Computed values

cubic IrMoTiZr (F-43m), Mn substituting for Ti (MnTi), substitution level 1/8 by r2SCAN+rVV10 -> density of states within about 0.4 eV of the Fermi level 0.667 states/eV per atom, spin polarisation near the Fermi level 12.44 %, net spin moment of the cell 0.909 μB, largest spin moment on one atom 3.438 μB
Rb2PdF3Cl (Amm2), (110) surface, 7.1 Å film by r²SCAN -> surface energy 0.25 J/m²